Computed values

Compound	Case	Functional	Remark	Result
amorphous InGaZnO4	In atom (bonded to 5 O; 3.35 Å from the defect) at an O vacancy holding one H (charge +1; as H on metal; the missing O was bonded to 1 Ga and 3 Zn; nearest metals Zn at 1.8 Å, Zn at 1.9 Å, Zn at 2.6 Å, Ga at 3.0 Å and In at 3.4 Å)	HSE06 on r²SCAN geometries	such values missed their lab check, which had only other elements; a learned potential made the glass; the sign means little, as η is near 1	quadrupole coupling C_Q of ¹¹⁵In -98 MHz
amorphous In-Ga-Zn oxide (In:Ga:Zn = 10:1:1)	In atom (bonded to 5 O; 3.42 Å from the defect) at interstitial H (charge +1; as a hydroxyl; nearest metals Ga at 2.4 Å, In at 2.6 Å, In at 2.9 Å, In at 3.1 Å and In at 3.3 Å)	DFT-r2SCAN	such values missed their lab check, which had only other elements; a learned potential made the glass; includes a lasting rearrangement of the glass	quadrupole coupling C_Q of ¹¹⁵In 296 MHz; field-gradient asymmetry η 0.24
In₂O₃ with an amorphous structure	In atom (bonded to 6 O; 3.82 Å from the defect) at interstitial H (charge -1; as a hydroxyl; nearest metals In at 2.4 Å, In at 2.5 Å, In at 2.6 Å, In at 2.8 Å and In at 3.1 Å)	HSE06 on r²SCAN geometries	such values missed their lab check, which had only other elements; a learned potential made the glass; the structure isn't a minimum in HSE06; metals trap two of the electrons, and in HSE06 such forms are almost never as stable as charge +1; includes a lasting rearrangement of the glass	quadrupole coupling C_Q of ¹¹⁵In 182 MHz
amorphous In-Ga-Zn oxide (In:Ga:Zn = 1:4:1)	In atom (bonded to 5 O; 3.26 Å from the defect) at interstitial H (charge -1; as H on metal; nearest metals Ga at 1.6 Å, Ga at 2.9 Å, Ga at 3.1 Å, In at 3.2 Å and In at 3.2 Å)	DFT-r2SCAN	such values missed their lab check, which had only other elements; a learned potential made the glass; usually not the lowest form at this charge; includes a lasting rearrangement of the glass	quadrupole coupling C_Q of ¹¹⁵In 148 MHz; field-gradient asymmetry η 0.55
amorphous In-Ga oxide (In:Ga = 1:1)	In atom (bonded to 5 O and 1 H; to 6 O without the defect; 2.02 Å from the defect) at an O vacancy holding two H (charge 0; as two H on metals; the missing O was bonded to 1 In and 2 Ga; nearest metals Ga at 1.9 Å, Ga at 2.0 Å, In at 2.2 Å, In at 3.5 Å and Ga at 3.7 Å)	LAK on r²SCAN geometries	such values missed their lab check, which had only other elements; a learned potential made the glass	quadrupole coupling C_Q of ¹¹⁵In 209 MHz
non-crystalline In–Ga–Zn oxide with [In]:[Ga]:[Zn] = 5:1:6	In atom (bonded to 6 O; 3.47 Å from the defect) at an O vacancy (charge +2; the missing O was bonded to 2 In and 1 Zn; nearest metals Zn at 2.1 Å, In at 2.4 Å, In at 2.4 Å, Zn at 3.0 Å and In at 3.3 Å)	LAK on r²SCAN geometries	such values missed their lab check, which had only other elements; a learned potential made the glass; includes a lasting rearrangement of the glass	quadrupole coupling C_Q of ¹¹⁵In -298 MHz
non-crystalline In–Ga–Zn oxide with [In]:[Ga]:[Zn] = 1:1:2	In atom (bonded to 6 O at 2.02 to 2.64 Å), defect-free, quenched sample 5	LAK on r²SCAN geometries	such values missed their lab check, which had only other elements; a learned potential made the glass	quadrupole coupling C_Q of ¹¹⁵In -288 MHz
non-crystalline In–Ga–Zn oxide with [In]:[Ga]:[Zn] = 2:1:1	In atom (with a share of the trapped electrons; neighbours O at 2.12, 2.19, 2.26 and 2.32 Å; nearest metal Ga at 2.67 Å; 1.79 Å from the defect) at an O vacancy (charge 0; the missing O was bonded to 3 In and 1 Ga; nearest metals In at 1.8 Å, Ga at 1.9 Å, In at 2.6 Å, In at 3.4 Å and In at 3.6 Å)	HSE06 on r²SCAN geometries	such values missed their lab check, which had only other elements; a learned potential made the glass	quadrupole coupling C_Q of ¹¹⁵In 334 MHz; field-gradient asymmetry η 0.71
amorphous In-Zn oxide (In:Zn = 1:2)	In atom (bonded to 6 O; 2.98 Å from the defect) at interstitial H (charge -1; as a hydroxyl; nearest metals In at 2.6 Å, Zn at 2.7 Å, In at 2.8 Å, Zn at 2.8 Å and Zn at 2.9 Å)	LAK on r²SCAN geometries	such values missed their lab check, which had only other elements; a learned potential made the glass; metals trap two of the electrons, and in HSE06 such forms are almost never as stable as charge +1; includes a lasting rearrangement of the glass	quadrupole coupling C_Q of ¹¹⁵In -277 MHz
non-crystalline In–Ga–Zn oxide with [In]:[Ga]:[Zn] = 3:1:1	In atom (bonded to 6 O; 2.60 Å from the defect) at interstitial H (charge +1; as a hydroxyl; nearest metals In at 2.6 Å, In at 2.6 Å, In at 2.8 Å, In at 2.9 Å and In at 3.1 Å)	HSE06 on r²SCAN geometries	such values missed their lab check, which had only other elements; a learned potential made the glass	quadrupole coupling C_Q of ¹¹⁵In 150 MHz
amorphous indium-zinc oxide (1:1 In:Zn)	In atom (bonded to 6 O; 2.73 Å from the defect) at an O vacancy holding one H (charge -1; as H on metal; the missing O was bonded to 2 In and 1 Zn; nearest metals In at 1.6 Å, In at 1.8 Å, Zn at 2.3 Å, In at 3.2 Å and In at 3.3 Å)	LAK on r²SCAN geometries	such values missed their lab check, which had only other elements; a learned potential made the glass; the structure isn't a minimum in HSE06; it may ionize in a larger cell; metals trap two of the electrons, and in HSE06 such forms are almost never as stable as charge +1	quadrupole coupling C_Q of ¹¹⁵In 100 MHz
amorphous In-Ga-Zn oxide (In:Ga:Zn = 2:2:1)	In atom (bonded to 5 O and 1 H; to 5 O without the defect; 1.83 Å from the defect) at interstitial H (charge -1; as H on metal; nearest metals Zn at 1.8 Å, In at 1.8 Å, Ga at 2.5 Å, Ga at 3.1 Å and In at 3.2 Å)	HSE06 on r²SCAN geometries	such values missed their lab check, which had only other elements; a learned potential made the glass; usually not the lowest form at this charge	quadrupole coupling C_Q of ¹¹⁵In 248 MHz